DFT results

According to r2SCAN meta-GGA, SnGe (P21) has a minimum distance from Sn to any other atom of 2.659 Å. According to r²SCAN+rVV10, SnSTe (P2_1/m, no. 11) has a minimum distance from Sn to any other atom of 2.604 Å.